{"formula": "CuIn5", "sg": "P4/mmm", "case": "(100) biaxial strain, ε = -4.5%", "xc": "DFT (LDA)", "average DOS within approximately ±0.2 eV of the Fermi level [states/eV per atom]": 0.393, "average in-plane normal stress (+ tensile, − compressive) [GPa]": -2.637}
{"formula": "URh5Al2", "sg": "I4/mmm", "xc": "DFT (LDA)", "average DOS within approximately ±0.2 eV of the Fermi level [states/eV per atom]": 0.737}
{"formula": "SrHgIn3", "sg": "I4mm", "xc": "DFT-HSE06", "average DOS within approximately ±0.2 eV of the Fermi level [states/eV per atom]": 0.239}
{"formula": "AgIn8", "sg": "I4/mmm", "case": "P = 2 GPa", "xc": "WC", "average DOS within approximately ±0.2 eV of the Fermi level [states/eV per atom]": 0.436}
{"formula": "Sc4AgNi2Mg", "sg": "R-3m", "xc": "DFT-PBEsol", "average DOS within approximately ±0.2 eV of the Fermi level [states/eV per atom]": 0.812, "Voigt–Reuss–Hill shear modulus [GPa]": 26.28, "Young's modulus E in the Hill approximation [GPa]": 71.78, "elastic stiffness coefficient c11 [GPa]": 129.6, "elastic stiffness coefficient c12 [GPa]": 71.72, "elastic stiffness coefficient c13 [GPa]": 70.28}
{"formula": "FeCoPd6", "sg": "P4/mmm", "case": "P = 7.5 GPa", "xc": "DFT-PBEsol", "average DOS within approximately ±0.2 eV of the Fermi level [states/eV per atom]": 1.280, "spin polarisation of the electronic states near the Fermi level [%]": -60.35, "largest single-site spin moment (m_max) [μB]": 3.226}
{"formula": "TlAlPAs", "sg": "I41md", "case": "same cell size and shape as ScAlPAs", "xc": "DFT-PBEsol", "average DOS within approximately ±0.2 eV of the Fermi level [states/eV per atom]": 0.388}
{"formula": "TiAu4", "sg": "I4/m", "case": "ε = +1.5% along [100], all other strain components zero", "xc": "MS-B86bl", "average DOS within approximately ±0.2 eV of the Fermi level [states/eV per atom]": 0.596}